We ran PBEsol on HSE06 geometries on an aluminum atom occupying a silicon lattice site complexed with a fluorine atom occupying an oxygen lattice site in α-quartz O2Si (charge +1, spin 1/2, about C1 symmetry, nucleus: O with 2 Si at 1.60 to 1.63 Å, 2.53 Å from the atom with the most spin) (remark: HSE06, which gave the structure, may spread the hole too far) and found that its isotropic ¹⁷O hyperfine constant A_iso is -5.35 MHz, its ¹⁷O anisotropic hfi parameter (A∥ − a)/2 is -14.3 MHz, its ¹⁷O quadrupole coupling constant is -4.36 MHz and its net spin within the atom's Voronoi cell is 0.088 electrons.